Computed values

formula & space group & system & method & remark & result \\
\hline
pristine W(110) & - & reaction [C4H4S]* + Mo(CO)6 → [C4H4S]Mo(CO)5* + CO at a full inhibitor layer of thiophene (bound by thiophene → C4H4S*; 2.7 per nm²), at a gas pressure of 10 Pa, in a 1.48 nm² simulation cell & transition-state theory on optB88-vdW//r2SCAN+rVV10 & not checked against measurements; from a constrained structure, not a true saddle; other bonds change too; the top may be a constrained point on the way into the layer; with estimated vibrations & log10 of the net turnover frequency in s⁻¹ at 150 °C, neglecting competing reactions -3.4; log10 of the net turnover frequency in s⁻¹ at 250 °C, neglecting competing reactions -3.2; log10 of the net turnover frequency in s⁻¹ at 350 °C, neglecting competing reactions -3.0 \\
gas-phase reaction Zn(OEt)2 → ZnH(OEt) + MeCHO & - & - & ωB97M-V//PBE0-D3(BJ) & not checked against measurements & ΔH(298 K) of reaction 75.3 kJ mol⁻¹; ΔrG (298 K, 1 bar) 23 kJ mol⁻¹; ΔrG (500 K, 1 bar) -14 kJ mol⁻¹; ΔrG (700 K, 1 bar) -52 kJ mol⁻¹ \\
sapphire (Al2O3) & - & Os atom occupying an Al lattice site (OsAl), net spin moment: 2 μB for charge +1, 1 μB for charge 0 & HSE06 & such barriers missed their lab check, and real ones can be far lower & non-radiative hole-capture barrier by Marcus theory, starting from charge state 0 1.45 eV \\
AuPb3 & I-42m, tetragonal & r2SCAN-relaxed structure & HSE06 + Boltzmann transport with a constant relaxation time & the same calculation in r2SCAN missed its lab check on Hall coefficients for a constant mean free path; a component's sign depends on the scattering that is assumed & ordinary low-field Hall coefficient RH for B ∥ a at 295 K (negative for electrons) 2.35 ×10⁻¹⁰ m³/C; ordinary part of the weak-field Hall coefficient at 295 K for H//c (RH < 0 if electron-like) 2.12 ×10⁻¹⁰ m³/C; 295 K ordinary Hall coeff. (low field, avg. over directions, − for electrons, + for holes) 2.28 ×10⁻¹⁰ m³/C \\